Calculated properties

aqueous conversion of [Mg(C2H5O7P2)(H2O)4]⁻ (octahedral, singlet, ligand bound by 2 phosphoryl O, protonated at alcohol O and phosphoryl O) to [Mg(C2H5O7P2)(H2O)3]⁻ (square pyramidal, singlet, ligand bound by 2 phosphoryl O, protonated at alcohol O and phosphoryl O), balanced by liquid water; ligand, in any protonation state: 1-hydroxyethane-1,1-diphosphonate by ωB97M-V/SMD//B3LYP-D4 with no outer waters (remark: not checked against measurements) → standard Gibbs energy change at 25 °C 18.1 kJ/mol
the aqueous conversion of [B(C6H5O7)(OH)]⁻ (tetrahedral, singlet, ligand bound by 1 alcohol O and 2 carboxyl O, protonated at carboxyl O) to [B(C6H6O7)(OH)2]⁻ (tetrahedral, singlet, ligand bound by 1 alcohol O and 1 carboxyl O, protonated at carboxyl O ×2), balanced by liquid water; ligand, in any protonation state: citrate by ωB97M-V/SMD//B3LYP-D4 with no outer waters (remark: not checked against measurements) → standard Gibbs energy change at 25 °C 30.0 kJ/mol
aqueous conversion of [Hg(C2O4)(OH)(H2O)]⁻ (distorted seesaw, singlet, ligand bound by 2 carboxyl O) to [Hg(C2O4)(OH)]⁻ (T-shaped, singlet, ligand bound by 2 carboxyl O), balanced by liquid water; ligand, in any protonation state: oxalate by LC-ωPBE-D3(BJ)/SMD//B3LYP-D4 with no outer waters (remark: not checked against measurements) → standard Gibbs energy change at 25 °C -8.7 kJ/mol
aqueous conversion of [Fe(H3SiO4)2(H2O)4] (octahedral, quintet, ligand bound by 2 O, protonated at O ×6) to [Fe(H3SiO4)2(H2O)3] (trigonal bipyramidal, quintet, ligand bound by 2 O, protonated at O ×6), balanced by liquid water; ligand, in any protonation state: silicate by ωB97M-V/SMD//B3LYP-D4 with no outer waters (remark: not checked against measurements) → standard Gibbs energy change at 25 °C -3.9 kJ/mol
aqueous conversion of [RuO(C2O4)(H2O)3] (octahedral, triplet, ligand bound by 2 carboxyl O) to [Ru(C2O4)(OH)2(H2O)] (trigonal bipyramidal, singlet, ligand bound by 2 carboxyl O), balanced by liquid water; ligand, in any protonation state: oxalate by r²SCAN-D4/SMD//B3LYP-D4 with no outer waters (remark: not checked against measurements) → standard Gibbs energy change at 25 °C 31.8 kJ/mol
aqueous conversion of [Cu(C4H5NO4)(H2O)2] (square pyramidal, doublet, ligand bound by 1 amine N and 2 carboxyl O) to [Cu(C4H5NO4)(H2O)4] (octahedral, doublet, ligand bound by 1 amine N and 1 carboxyl O), balanced by liquid water; ligand, in any protonation state: L-aspartate by PBE0-D3(BJ)/SMD//B3LYP-D4 with no outer waters (remark: not checked against measurements) → standard Gibbs energy change at 25 °C 3.1 kJ/mol
aqueous conversion of [VO(H3SiO4)2(H2O)3]⁺ (distorted octahedral, singlet, ligand bound by 2 O, protonated at O ×6) to [VO(H3SiO4)2(H2O)2]⁺ (square pyramidal, singlet, ligand bound by 2 O, protonated at O ×6), balanced by liquid water; ligand, in any protonation state: silicate by r²SCAN-D4/SMD//B3LYP-D4 with no outer waters (remark: not checked against measurements) → standard Gibbs energy change at 25 °C 16.4 kJ/mol
the aqueous conversion of [Fe(C2H3O2)2(H2O)4] (octahedral, quintet, ligand bound by 2 carboxyl O) to [Fe(C2H3O2)2(H2O)3] (octahedral, quintet, ligand bound by 3 carboxyl O), balanced by liquid water; ligand, in any protonation state: acetate by r²SCAN-D4/SMD//B3LYP-D4 with no outer waters (remark: not checked against measurements) → standard Gibbs energy change at 25 °C -0.5 kJ/mol
aqueous conversion of [Te(C4H3O6)(OH)4]⁻ (octahedral, singlet, ligand bound by 2 alcohol O, protonated at carboxyl O) to [TeO(C4H4O6)(OH)3]⁻ (octahedral, singlet, ligand bound by 2 alcohol O, protonated at carboxyl O ×2), balanced by liquid water; ligand, in any protonation state: L-tartrate by r²SCAN-D4/SMD//B3LYP-D4 with no outer waters (remark: not checked against measurements) → standard Gibbs energy change at 25 °C 6.3 kJ/mol
aqueous conversion of [Pd(SO4)2(H2O)2]²⁻ (square planar, singlet, ligand bound by 2 sulfuryl O) to [Pd(SO4)2]²⁻ (square planar, singlet, ligand bound by 4 sulfuryl O), balanced by liquid water; ligand, in any protonation state: sulfate by ωB97M-V/SMD//B3LYP-D4 with no outer waters (remark: not checked against measurements) → standard Gibbs energy change at 25 °C -5.4 kJ/mol
aqueous conversion of [Sn(SO4)(OH)(H2O)2]⁻ (distorted seesaw, singlet, ligand bound by 1 sulfuryl O) to [Sn(SO4)(OH)(H2O)]⁻ (trigonal pyramidal, singlet, ligand bound by 1 sulfuryl O), balanced by liquid water; ligand, in any protonation state: sulfate by PBE0-D3(BJ)/SMD//B3LYP-D4 with no outer waters (remark: not checked against measurements) → standard Gibbs energy change at 25 °C -12.8 kJ/mol
aqueous conversion of [Mn(C2H5O7P2)(H2O)4]⁻ (octahedral, sextet, ligand bound by 2 phosphoryl O, protonated at alcohol O and phosphoryl O) to [Mn(C2H5O7P2)(H2O)2]⁻ (square pyramidal, sextet, ligand bound by 3 phosphoryl O, protonated at alcohol O and phosphoryl O), balanced by liquid water; ligand, in any protonation state: 1-hydroxyethane-1,1-diphosphonate by ωB97M-V/SMD//B3LYP-D4 with no outer waters (remark: not checked against measurements) → standard Gibbs energy change at 25 °C 14.1 kJ/mol
the aqueous conversion of [Bi(C2H7O7P2)(H2O)7]²⁺ (square antiprismatic, singlet, ligand bound by 1 phosphoryl O, protonated at alcohol O and phosphoryl O ×3) to [Bi(C2H7O7P2)(H2O)6]²⁺ (square antiprismatic, singlet, ligand bound by 2 phosphoryl O, protonated at alcohol O and phosphoryl O ×3), balanced by liquid water; ligand, in any protonation state: 1-hydroxyethane-1,1-diphosphonate by ωB97M-V/SMD//B3LYP-D4 with 12 explicit outer waters and a learned potential's vibrations (remark: not checked against measurements; unsure by about 10 kJ/mol) → standard Gibbs energy change at 25 °C 5.0 kJ/mol
aqueous conversion of [Ga(C3H4N2)2(OH)(H2O)3]²⁺ (octahedral, singlet, ligand bound by 2 ring N, protonated at ring N ×2) to [Ga(C3H4N2)2(OH)(H2O)]²⁺ (tetrahedral, singlet, ligand bound by 2 ring N, protonated at ring N ×2), balanced by liquid water; ligand, in any protonation state: imidazole by ωB97M-V/SMD//B3LYP-D4 with no outer waters (remark: not checked against measurements) → standard Gibbs energy change at 25 °C 12.1 kJ/mol
aqueous conversion of [Mg(H3SiO4)(OH)(H2O)4] (octahedral, singlet, ligand bound by 1 O, protonated at O ×3) to [Mg(H3SiO4)(OH)(H2O)3] (trigonal bipyramidal, singlet, ligand bound by 1 O, protonated at O ×3), balanced by liquid water; ligand, in any protonation state: silicate by r²SCAN-D4/SMD//B3LYP-D4 with no outer waters (remark: not checked against measurements) → standard Gibbs energy change at 25 °C 5.1 kJ/mol
aqueous conversion of [CoBr2(H2O)4] (octahedral, quartet) to [CoBr2(H2O)2] (tetrahedral, quartet), balanced by liquid water by ωB97M-V/SMD//B3LYP-D4 with no outer waters (remark: not checked against measurements) → standard Gibbs energy change at 25 °C 0.9 kJ/mol
aqueous conversion of [TaO(C2H3O2)2(OH)2(H2O)]⁻ (distorted octahedral, singlet, ligand bound by 2 carboxyl O) to [Ta(C2H3O2)2(OH)4]⁻ (octahedral, singlet, ligand bound by 2 carboxyl O), balanced by liquid water; ligand, in any protonation state: acetate by LC-ωPBE-D3(BJ)/SMD//B3LYP-D4 with no outer waters (remark: not checked against measurements) → standard Gibbs energy change at 25 °C -1.9 kJ/mol
aqueous conversion of [Ta(C5H8NO4)(OH)4(H2O)] (octahedral, singlet, ligand bound by 1 carboxyl O, protonated at amine N) to [Ta(C5H7NO4)(OH)3] (octahedral, singlet, ligand bound by 1 amine N and 2 carboxyl O), balanced by liquid water; ligand, in any protonation state: L-glutamate by ωB97M-V/SMD//B3LYP-D4 with 12 explicit outer waters and a learned potential's vibrations (remark: not checked against measurements; unsure by about 10 kJ/mol) → standard Gibbs energy change at 25 °C 19.0 kJ/mol
the aqueous conversion of [Sn(C2HO4)(H2O)3]⁺ (roughly square pyramidal, singlet, ligand bound by 2 carboxyl O, protonated at carboxyl O) to [Sn(C2HO4)(H2O)4]⁺ (pentagonal pyramidal, singlet, ligand bound by 2 carboxyl O, protonated at carboxyl O), balanced by liquid water; ligand, in any protonation state: oxalate by r²SCAN-D4/SMD//B3LYP-D4 with no outer waters (remark: not checked against measurements) → standard Gibbs energy change at 25 °C 5.8 kJ/mol
aqueous conversion of [Mn(C6H6O7)(H2O)3] (octahedral, sextet, ligand bound by 1 alcohol OH and 2 carboxyl O, protonated at carboxyl O and coordinated alcohol O) to [Mn(C6H6O7)(H2O)5] (octahedral, sextet, ligand bound by 1 carboxyl O, protonated at alcohol O and carboxyl O), balanced by liquid water; ligand, in any protonation state: citrate by r²SCAN-D4/SMD//B3LYP-D4 with no outer waters (remark: not checked against measurements) → standard Gibbs energy change at 25 °C 7.9 kJ/mol
aqueous conversion of [Ca(C4H5O6)(H2O)7]⁺ (square antiprismatic, singlet, ligand bound by 1 carboxyl O, protonated at alcohol O ×2 and carboxyl O) to [Ca(C4H5O6)(H2O)4]⁺ (capped trigonal prismatic, singlet, ligand bound by 1 alcohol OH and 2 carboxyl O, protonated at alcohol O, carboxyl O and coordinated alcohol O), balanced by liquid water; ligand, in any protonation state: L-tartrate by ωB97M-V/SMD//B3LYP-D4 with 12 explicit outer waters and a learned potential's vibrations (remark: not checked against measurements; unsure by about 10 kJ/mol) → standard Gibbs energy change at 25 °C 8.0 kJ/mol
the aqueous conversion of [WCl2(OH)2(H2O)2] (octahedral, triplet) to [WOCl2(H2O)3] (octahedral, singlet), balanced by liquid water by r²SCAN-D4/SMD//B3LYP-D4 with no outer waters (remark: not checked against measurements) → standard Gibbs energy change at 25 °C 48.8 kJ/mol
aqueous conversion of [Sr(C4H5O6)(H2O)7]⁺ (dodecahedral, singlet, ligand bound by 1 carboxyl O, protonated at alcohol O ×2 and carboxyl O) to [Sr(C4H5O6)(H2O)5]⁺ (dodecahedral, singlet, ligand bound by 2 alcohol OH and 1 carboxyl O, protonated at carboxyl O and coordinated alcohol O ×2), balanced by liquid water; ligand, in any protonation state: L-tartrate by LC-ωPBE-D3(BJ)/SMD//B3LYP-D4 with no outer waters (remark: not checked against measurements) → standard Gibbs energy change at 25 °C -1.6 kJ/mol
the aqueous conversion of [Ge(C2H4O2)(OH)4]²⁻ (octahedral, singlet, ligand bound by 2 alcohol O) to [Ge(C2H5O2)(OH)5]²⁻ (octahedral, singlet, ligand bound by 1 alcohol O, protonated at alcohol O), balanced by liquid water; ligand, in any protonation state: ethylene glycol by ωB97M-V/SMD//B3LYP-D4 with no outer waters (remark: not checked against measurements) → standard Gibbs energy change at 25 °C 25.6 kJ/mol